Simulation summary

Task: estimate the PBE result for Cu2BaS2 in #139.
Answer: theoretical band gap 0.49 eV
Experiment gives Cu2BaS2 (α, Pnma) a band gap of 2.3 eV.

Q: What does PBE give for a (110) slab of aluminium arsenide (AlAs) (18.1-Å-thick slab)?
A: The theoretical band gap is 0.93 eV.
Experiment gives bulk AlAs (F-43m) a band gap of 2.16 eV (298 K).